Simulation summary

Ta_Ti in a-Ti$_{35}$Al$_{15}$N$_{50}$, site-averaged
functional: r²SCAN
remark: a learned potential made the glass
Q$_{B}$(Ta): 1.89 e
volume of the Bader basin of Ta: 13.7 Å^3
local moment on the Ta atom: 0 μ_B
distance between Ta and the closest atom: 1.99 Å

clean (100) facet of the cubic polymorph of TaN (distorted structure), surface Ta atom (bonded to 5 N, and to N of the adsorbate; 0.3 Å below the adsorbate-free surface's top heavy atom; Ta-N 2.21 to 2.48 Å, Ta-adsorbate N 1.99 Å; one of 2 alike) beside reacted W(NtBu)2(NMe2)2 (split into C10H24N3W (on N and Ta) and C2H6N (on Ta)), areal coverage of 0.65 per square nanometer
functional: r2SCAN on r2SCAN+rVV10 geometries
remark: the thin slab distorts; the surface is metastable, as it has a lower form; other products may be lower
Ta Bader charge (ground state): 2.02 e
Bader charge of Ta with the core hole (hole charge included): 1.59 e
initial-state Ta 4f7/2 CLS range over like atoms (max − min): 0.20 eV

titanium disilicide (Cmcm), tantalum diffusing by the vacancy mechanism, substituting for Ti, with an Ti vacancy partner, cell setting a < c < b
functional: r²SCAN
net Bader charge of the Ta atom in the transition state: 0.98 e
Ta magnetic moment at the saddle point: 0 μ_B
relaxation volume at the saddle point: 12.6 Å^3
shortest Ta–Si separation in the transition-state geometry: 2.59 Å
shortest Ta–Ti separation in the transition-state geometry: 3.36 Å

vanadium mononitride (P$\bar{6}$m2), tantalum diffusing by the vacancy mechanism, on the V sublattice, in a pair with one V vacancy
functional: r²SCAN
net Bader charge of the Ta atom in the transition state: 2.23 e
Ta magnetic moment at the saddle point: 0 μ_B
relaxation volume at the saddle point: 4.9 Å^3
shortest Ta–N separation in the transition-state geometry: 1.94 Å
shortest Ta–V separation in the transition-state geometry: 2.34 Å

cobalt (P6$_{3}$/mmc), (0001) cleavage through a layer of substitutional Ta on Co sites, 1 Ta per 4 primitive in-plane unit cells (planar density 4.78 × 10¹⁴ cm⁻²), electrically neutral cell, cleaved between layers initially 1.98 Å apart, Ta on the relaxed fracture surface
functional: PBEsol
net Bader charge of tantalum: 0.94 e
minimum Ta-Co distance: 2.467 Å
signed perpendicular distance Δz of Ta above the outermost atom of the host: 0.22 Å
atomic magnetic moment of tantalum: 0.49 μ_B

molybdenum (Im$\bar{3}$m), (100) cleavage through a layer of substitutional Ta on Mo sites, Ta coverage 2.52 atoms nm⁻² or 1 per 4 primitive 1×1 cells of the plane, no net cell charge, cut through a 1.58 Å interlayer gap, Ta embedded in the bulk before separation
functional: r²SCAN
remark: may be of another magnetic state; r2SCAN probably overstates the clean faces' magnetism
net Bader charge of tantalum: 0.58 e
minimum Ta-Mo distance: 2.749 Å
length increase ΔL perpendicular to the sheet: 0.03 Å

α-cristobalite SiO$_{2}$(101) slab with single (Q3) silanols at a coverage of 4.9 nm⁻², Ta atom (in C8H24N4O3Ta; bonded to 4 N and O, and to O of the surface) of the adsorbed product of the step O-Ta(NMe2)4* + O3 → O-Ta(NMe2)3(NMeCH2-OOOH)* (earlier: Ta(NMe2)5 binds at O-H and loses NMe2 as HNMe2), areal coverage of 0.61 per square nanometer
functional: r2SCAN on r2SCAN+rVV10 geometries
remark: the product may have lower forms
Ta Bader charge (ground state): 2.65 e
Bader charge of Ta with the core hole (hole charge included): 2.38 e
Bader electrons gained by the adsorbate upon core-hole creation (overestimates the charge transfer): 0.19

clean (110) surface of tantalum, surface Ta atom (bonded to 10 Ta, and to O of the adsorbate; level with the adsorbate-free surface's top heavy atom; one of 2 alike) beside reacted iPrOH (split into C3H7O (on Ta) and H (on Ta)), areal coverage of 0.81 per square nanometer
functional: r2SCAN on r2SCAN+rVV10 geometries
remark: other products may be lower
Ta Bader charge (ground state): 0.17 e
Bader charge of Ta with the core hole (hole charge included): -0.52 e
initial-state Ta 4f7/2 CLS range over like atoms (max − min): 0.17 eV

zirconium monocarbide (Fm$\bar{3}$m), Ta$_{\mathrm{i}}$
functional: r²SCAN
net Bader charge of tantalum: 1.34 e
atomic magnetic moment of tantalum: 0 μ_B
defect relaxation volume: 28.2 Å^3
minimum Ta-C distance: 2.03 Å
minimum Ta-Zr distance: 2.51 Å

amorphous Al$_{2}$O$_{3}$ sandwiched between TaN(001) electrodes, Ta atom (bonded to 5 N at 2.18 to 2.72 Å and 1 Ta at 2.98 Å; 2.4 Å into the electrode from the electrode's outer plane) in a stack
functional: r²SCAN
remark: one small model of the interface; the stack has a lower, rebuilt form
Ta Bader charge (ground state): 1.12 e

divanadium nitride (P$\bar{3}$1m), tantalum diffusing by the vacancy mechanism, on the V sublattice, in a pair with one V vacancy
functional: r²SCAN
Bader charge on Ta in the most stable configuration: 0.94 e
local magnetic moment on Ta in the most stable configuration: 0 μ_B
relaxation volume in the lowest-energy state: 1.7 Å^3
minimum Ta-N distance in the ground state: 2.02 Å

(2×1)-reconstructed Ge(100) surface with each dimer atom capped by one H, Ta atom (in C8H24N4Ta; bonded to 4 N, and to Ge of the surface) of the adsorbed product of the step Ge-H* + Ta(NMe2)5 → Ge-Ta(NMe2)4* + HNMe2, areal coverage of 0.78 per square nanometer
functional: r2SCAN on r2SCAN+rVV10 geometries
remark: the product may have lower forms; less sure, as electrons probably drifted into a level that the hole pulls down
Bader charge of Ta with the core hole (hole charge included): 2.06 e
Bader electrons gained by the adsorbate upon core-hole creation (overestimates the charge transfer): 0.35

ScAl (Pm$\bar{3}$m), Ta$_{\mathrm{Al}}$
functional: r²SCAN
net Bader charge of tantalum: -1.29 e
atomic magnetic moment of tantalum: 0 μ_B
defect relaxation volume: 5.2 Å^3
minimum Ta-Sc distance: 2.93 Å
minimum Ta-Al distance: 3.24 Å

Ti2AlN (P63/mmc), Ta migration by the vacancy mechanism, on Al's site, paired with a vacancy of Al
functional: r²SCAN
Bader charge on Ta in the most stable configuration: -1.21 e
local magnetic moment on Ta in the most stable configuration: 0.01 μ_B
relaxation volume in the lowest-energy state: 2.2 Å^3
minimum Ta-Ti distance in the ground state: 2.83 Å
minimum Ta-Al distance in the ground state: 2.95 Å